[DFT-r2SCAN] Al atom dissolved interstitially in amorphous GeSe, charge +3, mean over cells' lowest sites (remark: this method missed its lab check; a learned potential made the glass): minimum interatomic distance to Al = 2.36 Å
[DFT-r2SCAN] cubic elemental silicon (Fd3̄m), perfect 60° dislocation with an interstitial Al at its core,, Burgers vector 1/2⟨110⟩, line along ⟨110⟩, glide plane (111), core structure: glide set, with a 5/7 ring and its core atoms paired along the line, one defect per 15.4 Å of line: nearest-neighbor distance of Al at the dislocation core, charge state +1 = 2.74 Å, q_Löwdin(Al) at the dislocation core, defect charge q = +1 = 0.26 e, core-centre distance of the minimum-energy site, charge +1 = 0.9 Å, excess Voronoi volume of its most stable site in the clean dislocation core, for charge state +1 = 6.4 %
[DFT-r2SCAN] hexagonal carborundum (P6₃mc), interstitial Al at the core of the basal 30° Shockley partial dislocation with Si core atoms, 4H polytype, Burgers vector 1/3⟨1-100⟩, line along ⟨11-20⟩, glide plane (0001), core structure: glide set, with its core atoms paired along the line, one defect per 12.3 Å of line: nearest-neighbor distance of Al at the dislocation core, charge state +3 = 1.99 Å, q_Löwdin(Al) at the dislocation core, defect charge q = +3 = 0.96 e, core-centre distance of the minimum-energy site, charge +3 = 0.8 Å, excess Voronoi volume of its most stable site in the clean dislocation core, for charge state +3 = 5.3 %